Calculated properties

Within HSE06, neutral antisite palladium on the platinum sublattice (site 1 of 4) in intermetallic Pt9Pd2Au (P4/mmm) (24 atoms per supercell) is found to have a density of states within about 0.4 eV of the Fermi level of 1.051 states/eV per atom.

Mo substituting for W (14-fold site) in Ta3W4Cr (P4/mmm) (1 in 16) was studied in HSE06, where its density of states within about 0.4 eV of the Fermi level equals 0.480 states/eV per atom.

A neutral W vacancy (site 6 of 6) in ZrTaW14 (Cmmm) (32-atom cell) was studied in BEEF-vdW, where its density of states within about 0.4 eV of the Fermi level equals 0.521 states/eV per atom.

Within LDA, neutral antisite titanium on the palladium sublattice (5-fold site) in Sr2TiPd3As4 (strontium titanium palladium arsenide) (P-4m2) (40 atoms per supercell) is found to have a density of states within about 0.4 eV of the Fermi level of 0.557 states/eV per atom.

intermetallic La3NiAl5 (P31m) was studied in LDA, where its density of states within about 0.4 eV of the Fermi level equals 0.647 states/eV per atom.

Mg8Ga (I4/mmm) was studied in HSE06, where its density of states within about 0.4 eV of the Fermi level equals 0.340 states/eV per atom.

Niobium incorporated on the indium sublattice in InTi2N MAX phase (site fraction 1/8) was studied in r2SCAN, where its density of states within about 0.4 eV of the Fermi level equals 0.535 states/eV per atom.

Within HISS, ruthenium incorporated on the indium sublattice in rock-salt indium monoarsenide (Fm-3m) (site fraction 1/16) is found to have a density of states within about 0.4 eV of the Fermi level of 0.425 states/eV per atom.

orthorhombic copper metagermanate was studied in LDA, where its density of states within about 0.4 eV of the Fermi level equals 0.340 states/eV per atom, its spin polarisation near the Fermi level equals -16.00 % and its largest spin moment on one atom equals 0.277 μB.

Rh2ZnB (rhodium zinc boride) (P2_1/m) was studied in r2SCAN, where its density of states within about 0.4 eV of the Fermi level equals 0.347 states/eV per atom.

Within LDA, manganese incorporated on the copper sublattice in intermetallic Ti3CuAl2 (P2/m) (site fraction 1/4) is found to have a density of states within about 0.4 eV of the Fermi level of 0.954 states/eV per atom.

Iron incorporated on the molybdenum sublattice in intermetallic Nb2MoRu (Fm-3m) (site fraction 1/8) was studied in HSE06, where its density of states within about 0.4 eV of the Fermi level equals 0.305 states/eV per atom, its spin polarisation near the Fermi level equals 3.51 %, its net spin moment of the cell equals 2.184 μB and its largest spin moment on one atom equals 2.796 μB.

Within BEEF-vdW, a neutral copper vacancy (site 1 of 2) in intermetallic SrCu (Pnma) (32 atoms per supercell) is found to have a density of states within about 0.4 eV of the Fermi level of 0.583 states/eV per atom.

ScVAu4 (P4/mmm) was studied in HSE06, where its density of states within about 0.4 eV of the Fermi level equals 0.324 states/eV per atom, its spin polarisation near the Fermi level equals 2.91 % and its largest spin moment on one atom equals 2.451 μB.

Within LDA, gallium incorporated on the arsenic sublattice (4-fold site) in LaCoNiAs2 (lanthanum cobalt nickel arsenide) (Cmme) (site fraction 1/12) is found to have a density of states within about 0.4 eV of the Fermi level of 0.698 states/eV per atom.

Within LDA, a neutral silver vacancy in intermetallic Mg5AgZn2 (Fmmm) (32 atoms per supercell) is found to have a density of states within about 0.4 eV of the Fermi level of 0.330 states/eV per atom.